Calculated properties

[HSEsol] Tl2SeBr6 (space group I4/m, tetragonal): static dielectric constant κ = 24.2
[r2SCAN, with independent particles] NdMn2Si2 (space group I4/mmm, tetragonal): k_film(193 nm) = 2.06, film n at 193 nm = 1.74, thickness giving an optical density (OD) of 3 at a wavelength of 193 nm = 52 nm
[DFT-r2SCAN] V2B (space group I4/m), (111) surface: specific surface energy = 3.66 J/m2
[DFT-r2SCAN] MnCo4Ga5 (space group P4/mmm, tetragonal): maximum local moment m_max = 3.18 Bohr magnetons, magnetisation μ0M = 0.00 T, unsigned degree of spin polarisation at EF = 0.00 %, energy by which FM order is favored over the best competing order = -8 meV per magnetic atom
[DFT-r2SCAN] AgMgInTe3 (space group Cm): shear elastic modulus = 13 GPa, modulus of elasticity in tension = 36 GPa
[DFT-HSE06] spinel Ni2GeO4 (remark: without scattering by spins): κ_lat (a axis, 300 K, HSE06 BTE) = 34.67 W m⁻¹ K⁻¹, κL along b at 300 K (BTE, HSE06) = 34.67 W m⁻¹ K⁻¹, lattice part of the thermal conductivity parallel to c at 300 K (Boltzmann transport theory, HSE06 hybrid DFT) = 34.67 W m⁻¹ K⁻¹, direction-averaged LTC in the isotopically pure limit at 300 K (phonon BTE at the HSE06 level) = 35.74 W m⁻¹ K⁻¹, largest eigenvalue of the HSE06 κl tensor at 300 K = 34.67 W m⁻¹ K⁻¹
[r2SCAN+rVV10] MgAl2Te2S2 (space group R-3m, rhombohedral): DOS effective mass of electrons mde = 1.70 mₑ, m*_DOS,h = 1.73 mₑ, closest approach in energy of the next band to the lowest conduction band in the vicinity of the CBM = 0.16 eV, smallest principal value of the conduction-band effective mass tensor = 0.27 mₑ, electron effective mass in the heaviest direction = 1.75 mₑ, energy of the lowest opposite-spin conduction state above the conduction band minimum = 0.00 eV
[r2SCAN+rVV10] (10-11) Bi3Cu2Sb3O14 surface (space group R-3m, rhombohedral): specific surface energy = 1.29 J/m2
[r2SCAN+rVV10] Ho2Cu4As5 (space group I4/mmm, tetragonal): volume per atom = 17.3 Å³/atom
[Boltzmann equation in r2SCAN] YTiNbO6 (space group P2_1/c, monoclinic): off-diagonal fraction κOD/κL at 300 K (BTE, r2SCAN) = 13.29 %, ratio of maximum to minimum directional lattice thermal conductivity at 300 K from the Boltzmann transport equation with the r2SCAN functional = 1.69, worst-direction phonon thermal conductivity kph at 300 K (Boltzmann transport, r2SCAN) = 3.56 W m⁻¹ K⁻¹, mean relative phonon linewidth at 300 K (r2SCAN) = 2.0 %, directionally averaged lattice thermal conductivity κL at 300 K from the r2SCAN phonon BTE = 4.75 W m⁻¹ K⁻¹
[PBEsol, with HSE06's band energies] AgGaAl2As2Te2 (space group P-4m2, tetragonal), carriers: electrons: acoustic phonon contribution to electron resistivity (to the nearest 5%) = 5 %, n-type density-of-states effective mass from HSE06 bands = 0.13 mₑ
[Boltzmann equation in r2SCAN, with Hf's mass set to 40] Ca6HfS8 (space group Fm-3m, cubic), temperature: 300, mass of: Hf, mass: 40.0: orientation-averaged phonon thermal conductivity at 300 K from the Boltzmann transport equation using r²SCAN and a modified mass for one element = 5.87 W m⁻¹ K⁻¹, maximum directional κL at 300 K from the r2SCAN phonon Boltzmann transport equation with one element's mass modified = 5.87 W m⁻¹ K⁻¹, r2SCAN BTE phonon thermal conductivity κph in the direction of poorest heat conduction at 300 K, with one element assigned a different mass = 5.87 W m⁻¹ K⁻¹, r2SCAN-BTE phonon thermal conductivity anisotropy factor (highest/lowest direction) at 300 K after changing the atomic mass of one element = 1.00, isotopically pure average lattice thermal conductivity at 300 K (r2SCAN, BTE, one element's mass changed) = 5.96 W m⁻¹ K⁻¹, mean phonon Γ/ω at 300 K (r2SCAN BTE, atomic mass of one species altered) = 0.94 %
[r2SCAN+rVV10] Ga5N3S3 (space group Pmm2, orthorhombic): crystal density = 4.94 g/cm^3, decomposition energy ΔEd (compound minus competing phases) = 125 meV/atom, atomization energy per atom = 4.16 eV/atom
[r2SCAN+U] Ba2AlV2F11 (space group P32): crystal density = 4.57 g/cm^3, decomposition energy ΔEd (compound minus competing phases) = 44 meV/atom
[DFT-r2SCAN] (10-10) wurtzite GaSb surface (space group P6_3mc, hexagonal): E_vac − E_VBM = 4.64 eV; vs measured: GaSb (F-43m): ionisation energy = 4.76 eV
[Boltzmann equation in PET-MAD, on a structure that the potential relaxed and DFT didn't] MgTe (space group F-43m, cubic), temperature: 300: average lattice thermal conductivity at 300 K from the Boltzmann transport equation with a machine-learned potential = 16.90 W m⁻¹ K⁻¹, κph at 300 K along the most thermally conductive direction, from the BTE using a machine learning potential (MLP) = 16.90 W m⁻¹ K⁻¹, smallest eigenvalue of κ_lat (ML potential, phonon BTE, T = 300 K) = 16.90 W m⁻¹ K⁻¹, κph anisotropy ratio (max/min, 300 K, MLFF + BTE) = 1.00, average isotopically pure lattice thermal conductivity at 300 K (BTE, machine-learning potential) = 17.71 W m⁻¹ K⁻¹, mean relative phonon linewidth at 300 K (BTE, machine-learning potential) = 0.90 %
[DFT-r2SCAN] Li2PtGa (space group F-43m): shear elastic modulus = 37 GPa, modulus of elasticity in tension = 97 GPa
[HSE06 with spin-orbit coupling where it matters, at 300 K] AgInSnS4 (space group P4_122, tetragonal), carriers: both: n-type DOS effective mass md* at the HSE06 level = 0.15 mₑ, density of states effective mass of holes calculated with the HSE06 hybrid functional = 4.19 mₑ
[DFT-r2SCAN] (1 0 0) CuZr4S8 surface (space group F-43m, cubic): E_vac − EF = 4.60 eV
[r2SCAN+rVV10] Cu2MgSnTe4 (space group I-42m, tetragonal): volume per atom = 29.6 Å³/atom
[r2SCAN+DMFT at 600 K with a fixed double counting, paramagnetic, with an assumed rate for phonons] Co2Ge (space group Pnma, orthorhombic) (remark: with mostly assumed scattering): dc resistivity ρ at T = 600 K (DMFT) = 108 uOhm cm
[Boltzmann equation in the hybrid HSE06, with O's mass set to 51] VO (space group Pmmn, orthorhombic), temperature: 300, mass of: O, mass: 51.0 (remark: without scattering by spins): HSE06 phonon thermal conductivity in the b direction at 300 K from Boltzmann transport theory with one element's mass artificially altered = 59.17 W m⁻¹ K⁻¹, c-axis κL at 300 K (HSE06, phonon BTE, one element's mass modified) = 54.58 W m⁻¹ K⁻¹
[DFT-r2SCAN] AcTiO3 (space group Pm-3m): formation enthalpy = -3.50 eV/atom
[r2SCAN+D4] epsilon-Zn(OH)2: shear elastic modulus = 17 GPa, modulus of elasticity in tension = 45 GPa